{"formula": "Ge2ZrTiO6", "sg": "No. 25", "case": "under 6 GPa pressure", "xc": "DFT (PBEsol)", "maximum first-shell Ti–neighbour separation r_max [Å]": 1.717, "volume change [%]": -5.580}
{"formula": "ordered RuCl1.5Br1.5", "sg": "No. 6", "xc": "DFT (LDA)", "remark": "doubtful: it includes the strain energy of another functional's geometry", "heat of formation [eV atom⁻¹]": -0.69}
{"formula": "CoPtB", "sg": "Ima2", "case": "on the lattice of CoNiB", "xc": "DFT (PBE)", "DOS near EF (about ±0.2 eV) [states/eV per atom]": 0.661}
{"formula": "Li2TaSbO6", "sg": "R3", "xc": "DFT (LDA)", "volume per atom [Å^3/atom]": 10.2}